{"compound": "copper zinc oxide (CuZn2O3)", "space_group": "#156", "method": "SevenNet-0 (machine-learned potential)", "lowest optical phonon at the zone centre (negative if imaginary) [cm⁻¹]": 38.13}
{"compound": "intermetallic FeCoNi2", "space_group": "#25", "method": "EAM (force field)", "lowest optical phonon at the zone centre (negative if imaginary) [cm⁻¹]": 148.7}
{"compound": "InGa3Se3S", "space_group": "#156", "system": "-1% biaxial strain in the (0001) plane", "method": "PBE+D3(BJ)", "lowest optical phonon at the zone centre (negative if imaginary) [cm⁻¹]": 19.33}
{"compound": "Hg2ZnS2Se", "space_group": "#156", "system": "-3% uniaxial strain along [1-100]", "method": "Stillinger-Weber (force field)", "lowest optical phonon at the zone centre (negative if imaginary) [cm⁻¹]": 44.79}